{"compound": "rock-salt tin arsenide", "method": "r2SCAN meta-GGA", "magnetization M [μB/atom]": 0.00}
{"compound": "GdPd2Sb", "space_group": "Fm-3m", "method": "r2SCAN meta-GGA", "magnetization M [μB/atom]": 0.00}
{"compound": "MgMn4O5", "space_group": "I-4m2", "method": "GGA-PBE", "magnetization M [μB/atom]": 0.00}
{"compound": "Ba2HPd4", "space_group": "F-43m", "method": "r2SCAN meta-GGA", "magnetization M [μB/atom]": 0.00}
{"compound": "BiLi2O3", "space_group": "C2", "method": "r2SCAN meta-GGA", "magnetization M [μB/atom]": 0.00}
{"compound": "Ca3La2Tl3", "space_group": "P63/mcm", "method": "GGA-PBE", "magnetization M [μB/atom]": 0.00}
{"compound": "Lu2O9Pm4", "space_group": "Cm", "method": "r2SCAN meta-GGA", "remark": "4f moments left out", "magnetization M [μB/atom]": 0.00}
{"compound": "Ho3NiPt2Sn3", "space_group": "P-62m", "method": "GGA-PBE", "remark": "4f moments left out", "magnetization M [μB/atom]": 0.00}
{"compound": "Fe2MgS4Y", "space_group": "Ima2", "method": "r2SCAN meta-GGA", "magnetization M [μB/atom]": 0.00}
{"compound": "BrIPt", "space_group": "Pc", "method": "r²SCAN+rVV10", "magnetization M [μB/atom]": 0.00}
{"compound": "Cs6O4RbTl", "space_group": "P3m1", "method": "r²SCAN+rVV10", "magnetization M [μB/atom]": 0.00}
{"compound": "Mo3Na2S13", "space_group": "Cm", "method": "r2SCAN meta-GGA", "magnetization M [μB/atom]": 0.00}